| Crystal | Symmetry | Case | measured | Method | Remark | Result |
|---|---|---|---|---|---|---|
| cubic Sn3CdO4 | Pm-3m | - | - | DFT-PBE | - | density of states within about 0.2 eV of the Fermi energy 0.121 states/eV per atom |
| triclinic ZrCaC4 | P-1 | +3.6% biaxial strain in (001), no Poisson relaxation | - | DFT-PBEsol | - | mean NN distance 1.691 Å; minimum distance from Zr to its nearest neighbors 2.314 Å; maximum distance from Zr to its first-shell neighbors 2.608 Å |
| MoWN2 | P-3m1 | -1.2% uniaxial strain along [0001] | - | DFT (LDA) | - | density of states within about 0.2 eV of the Fermi energy 0.442 states/eV per atom; avg. Fermi velocity v_F 7.253 10⁵ m/s |
| monoclinic ordered Zr0.25Hf0.75O2 | P2/m | - | - | DFT-r2SCAN | doubtful | average electron effective mass 0.96 m_0 |
| rhombohedral ordered Cs0.5Na0.5O4I | R-3m | - | - | revPBE+D3(BJ) | - | calculated band gap 1.89 eV |
| tetragonal ZrO2 | P4_2/nmc | under biaxial strain of -1% in the (001) plane | unstrained ZrO2 (tetragonal, P42/nmc): band gap 5.8 eV | HSE06@PBE | - | calculated band gap 6.15 eV |
| cubic AlZnAu | F-43m | - | - | rSCAN | - | volume per atom 18.2 Å3/atom |
| trigonal ScInNAs | P3m1 | - | - | PET-OMat-S (machine-learned potential) | - | lowest zone-center optical phonon frequency (negative if imaginary) 76.49 cm⁻¹ |